Calculated properties

Q: What does hybrid DFT (HSE06) give for W on Hf's site next to Y on Hf's site in HfZrO4 (space group Pc) (an ordered alloy) (remark: some electrons of W_Hf–Y_Hf(-5) may be the host's own; W_Hf–Y_Hf(-5) may not be converged; some electrons of W_Hf(-4) may be the host's own)?
A: The association energy ((W(Hf)-Y(Hf)) (q = -5) formed from W(Hf) (q = -4) + Y(Hf) (q = -1), energy released on pairing) is -0.30 eV.

Task: estimate the hybrid DFT (HSE06) result for the calcium–scandium complex (Ca(Hf)–Sc(Hf)) in m-hafnia (remark: the host may rearrange around Ca_Hf–Sc_Hf(0); the host may rearrange around Ca_Hf(0)).
Answer: association energy ((Ca(Hf)-Sc(Hf)) (q = 0) formed from Ca(Hf) (q = 0) + Sc(Hf) (q = 0), energy released on pairing) 0.84 eV

Task: estimate the hybrid DFT (HSE06) result for N on O's site next to a vacancy of Ga in β-Ga2O3 (space group C2/m) (remark: N_O–v_Ga can rearrange into a lower defect; v_Ga(+1) can rearrange into a lower defect; the host may rearrange around v_Ga(+1); v_Ga can rearrange into a lower defect).
Answer: association energy ((N(O)-V(Ga)) (q = +4) formed from N(O) (q = +3) + V(Ga) (q = +1), energy released on pairing) 6.85 eV and association energy ((N(O)-V(Ga)) (q = +3) formed from N(O) (q = +2) + V(Ga) (q = +1), energy released on pairing) 5.99 eV

Q: What does hybrid DFT (HSE06) give for a vacancy of Al next to a vacancy of O in theta-Al2O3 (space group C2/m) (remark: v_Al(-3) may not be converged)?
A: The association energy ((V(Al)-V(O)) (q = -1) formed from V(Al) (q = -3) + V(O) (q = +2), energy released on pairing) is 4.57 eV, the association energy ((V(Al)-V(O)) (q = -2) formed from V(Al) (q = -3) + V(O) (q = +1), energy released on pairing) is 2.89 eV and the association energy ((V(Al)-V(O)) (q = -3) formed from V(Al) (q = -3) + V(O) (q = 0), energy released on pairing) is 0.26 eV.

Q: What does hybrid DFT (HSE06) give for the carbon–magnesium complex (C(O)–Mg(Zr)) in baddeleyite (zirconium dioxide) (remark: the host may rearrange around C_O(+4))?
A: The association energy ((C(O)-Mg(Zr)) (q = +2) formed from C(O) (q = +4) + Mg(Zr) (q = -2), energy released on pairing) is 3.27 eV.

Q: What does DFT (r2SCAN) give for the magnesium–potassium complex (Mg(Si)–K(i)) in low quartz (silicon dioxide)?
A: The association energy ((Mg(Si)-K(i)) (q = 0) formed from Mg(Si) (q = -1) + K(i) (q = +1), energy released on pairing) is 1.70 eV and the association energy ((Mg(Si)-K(i)) (q = -1) formed from Mg(Si) (q = -2) + K(i) (q = +1), energy released on pairing) is 2.58 eV.

Q: What does hybrid DFT (HSE06) give for N on O's site next to Y on Ge's site in alpha-quartz GeO2 (space group P3121) (remark: N_O–Y_Ge(+3) can rearrange into a lower defect; N_O–Y_Ge(+3) may not be converged; N_O–Y_Ge can rearrange into a lower defect; a lower state of N_O–Y_Ge(+3) may be missing; the host may rearrange around N_O(+2); Y_Ge can rearrange into a lower defect; the host may rearrange around Y_Ge(+2); a lower state of Y_Ge(+2) may be missing)?
A: The association energy (Fermi level at the host's own trapped hole's level, energy released on pairing) is 1.97 eV.